Calculated properties

Ni$_4$NaO$_5$ (R$\bar{3}$m, #166) / DFT-r2SCAN / E$_f$: -1.23 eV/atom
CaMg4SnBi2 (R-3m), (10-17) surface / DFT-r2SCAN / γ$_{surf}$: 0.57 J/m²
RuIr3BeSi2 (Pnma) / DFT-r2SCAN / bulk modulus B: 272 GPa
NbTe$_2$ (niobium ditelluride) (C2/m, #12) / DFT-r2SCAN / E$_f$: -0.51 eV/atom
Mn2AsTe (P-6m2) / DFT-r2SCAN / modulus of rigidity: 23 GPa / Young's modulus: 61 GPa
IrRhSb2TaY(102) surface (#24) / DFT-r2SCAN / γ$_{surf}$: 1.62 J/m²
PbSi$_2$O$_6$ (P$\bar{3}$1m, #162) / DFT-r2SCAN / E$_f$: -2.27 eV/atom
NpTh$_2$O$_6$ (P$\bar{3}$m1, #164) / r2SCAN+U / cell volume per atom: 14.2 A^3/atom
MnLaB$_4$ (Cmmm, #65) / DFT-r2SCAN / cell volume per atom: 11.0 A^3/atom
Li2Rh3Al5 (I4/m) / DFT-PBEsol / ρ: 5.71 g/cm³ / electronic DOS g(E$_F$): 0.36 per eV per atom
PtRuP$_6$ (Pn$\bar{3}$, #201) / r2SCAN+rVV10 / ρ: 6.14 g/cm³ / energy relative to competing phases: 24 meV/atom / cohesive energy: 4.87 eV/atom
Nb$_2$Ti$_3$C$_3$N$_2$(10$\bar{1}$2) slab (P6$_3$mc, #186) / DFT-r2SCAN / γ$_{surf}$: 2.56 J/m²
ScS (scandium monosulfide) (P6$_3$/mmc, #194), (10$\bar{1}$1) surface plane / DFT-r2SCAN / γ$_{surf}$: 1.16 J/m²
ReMo$_4$Si$_3$(1 1 0) slab (I4/mcm, #140) / DFT-r2SCAN / γ$_{surf}$: 2.43 J/m²
V$_2$SrO$_4$ (P2$_1$/c, #14) / r2SCAN+U / cell volume per atom: 11.3 A^3/atom
AlCo$_3$FeSi (P3m1, #156) / DFT-r2SCAN / highest Γ-point phonon frequency without LO–TO splitting: 377 cm^-1
Zn$_3$Pt$_3$TiHf$_2$(1 2 0) slab (Pnma, #62) / DFT-r2SCAN / γ$_{surf}$: 1.67 J/m²
La$_2$(SeO$_3$)$_3$ (lanthanum selenite) (P$\bar{1}$, #2) / DFT-HSE06 / calculated minimum vertical gap between the valence and conduction bands: 5.10 eV
GaZn$_2$Pt$_3$(1 0 2) slab (P4/mmm, #123) / r2SCAN+rVV10 / WF: 4.71 eV
TiFeRb$_2$O$_4$ (I$\bar{4}$, #82) / r2SCAN+U / magnetization M: 0.00 μ_B/atom
Mg8Ti2CO9 (R-3m) / DFT-r2SCAN / bulk modulus B: 179 GPa
NbSI$_2$ (C2, #5) / r2SCAN+D4 / E$_f$: -0.73 eV/atom
AlGeO$_2$N(0 0 1) slab (Cc, #9) / DFT-r2SCAN / γ$_{surf}$: 1.74 J/m²
Fe$_4$ZrSc (F$\bar{4}$3m, #216) / DFT-r2SCAN / ρ: 6.76 g/cm³ / energy relative to competing phases: -11 meV/atom / cohesive energy: 4.94 eV/atom / electronic DOS g(E$_F$): 0.34 per eV per atom
Pd7S8 (P-4) / DFT-r2SCAN / magnetization M: 0.00 μ_B/atom
SiClF3 (R3m), (21-31) surface / r2SCAN+rVV10 / γ$_{surf}$: 0.09 J/m²
zinc-blende beryllium oxide / DFT-r2SCAN / ρ: 3.02 g/cm³ / energy relative to competing phases: 7 meV/atom / cohesive energy: 6.27 eV/atom; vs experiment: BeO (P63mc): density = 3 g/cm³ (fiber), cohesive energy = 6.12 eV per atom (heats of formation)
RhP$_2$ (rhodium diphosphide) (Pbca, #61) / DFT-r2SCAN / E$_f$: -0.72 eV/atom
CrLaS$_3$ (Pnma, #62) / DFT-r2SCAN / E$_f$: -1.78 eV/atom
Nd$_3$CaTe$_4$ (I4/mmm, #139) / DFT-r2SCAN / spectral width of the transparent region above the lowest plasmon frequency: 0.00 eV / hyperbolic window width ΔE: 0.16 eV / CIELAB chroma C*$_{ab}$: 20 / lightness in CIE L*a*b* colour space: 38 / CIE a*: 14 / yellowness (b*): -14
GaSiPN$_4$ (R3, #146) / first-order quasi-harmonic phonons in HSE06 (with r2SCAN's k-mesh correction) / vibrationally corrected HSE06 volume V at T = 300 K: 10.86 A^3/atom / fraction of the positive contribution to thermal expansion canceled by modes with negative Grüneisen parameters at 300 K (HSE06): 7 % / HSE06 a-axis CTE at 300 K: 1.2 10⁻⁶/K / coefficient of linear thermal expansion α$_b$ along b at 300 K calculated with the HSE06 hybrid functional: 1.2 10⁻⁶/K / HSE06 α$_c$ at 300 K: 2.0 10⁻⁶/K / CLTE in the direction of lowest expansion (HSE06, 300 K): 1.2 10⁻⁶/K
ZnCd$_2$Mg$_4$Li$_{14}$Si$_7$Te$_{28}$(1 1 $\bar{1}$) slab (Cm, #8) / DFT-r2SCAN / γ$_{surf}$: 0.25 J/m²